1. Bi monomer on Cu(100): RPBE (remark: the same calculation in r2SCAN+rVV10 missed its lab check on barriers) Ea for hopping along the fast-diffusion direction 0.499 eV, activation energy for adatom exchange with a surface atom 0.861 eV